* tetragonal MoRu (P4/mmm): PET-OMAD-S (machine-learned potential) (remark: without LO-TO splitting) highest Γ-point phonon frequency 220 cm-1
* tetragonal ZrTiO4 (P-4m2): DFT (PBEsol) volume per atom 10.4 Å³/atom
* orthorhombic Ge7Sn (Amm2): SevenNet-l3i5 (machine-learned potential) formation energy 0.01 eV/atom
* monoclinic NiSnNb2O8 (C2/m), biaxially strained by +0.5% in the (001) plane: DFT (PBE) largest local spin magnetic moment μ_spin 1.578 Bohr magnetons, strain-induced change in total energy 0.274 meV atom⁻¹, mean in-plane stress σ_∥ (positive = tensile) 0.891 GPa
* hexagonal Y2F3Cl3 (P-6m2): DFT (PBEsol) electron band mass 0.99 mₑ
* cubic MgAg2In (Fm-3m): DFT (PBEsol) total density of states (TDOS) at E_F 0.201 states/eV per atom, ⟨v_F⟩ 14.32 10⁵ m/s
* tetragonal Sr2HfSnO6 (P4/mmm): CHGNet 0.3.0 (machine-learned potential) volume per atom 14.1 Å³/atom
* rhombohedral HfTiNO (R3m): DFT (PBEsol) DOS within ~0.2 eV of E_F 0.417 states/eV per atom, ⟨v_F⟩ 5.503 10⁵ m/s
* WS2 (P63/mmc), +3% uniaxial strain along [11-20], other dimensions held: GFN1-xTB (tight binding) theoretical VBM–CBM gap 1.53 eV; vs observed: unstrained WS2 (layer-type, P63/mmc): band gap 1.35 eV
* rhombohedral LaBiAl2O6 (R32), biaxially strained by -1% in the (0001) plane: MACE-MPA-0 (machine-learned potential) volume per atom 11.0 Å³/atom
* orthorhombic Cd3HgS2Se2 (Pmm2), biaxially strained by +0.75% in the (100) plane: DFT (PBEsol) (remark: doubtful: the gap is so narrow that the bands may be inverted) hole effective mass (harmonic mean over directions) 0.086 mₑ
* Cs2TiCl6 (Fm-3m): GW (G0W0 from PBEsol) theoretical lowest direct bandgap 4.977 eV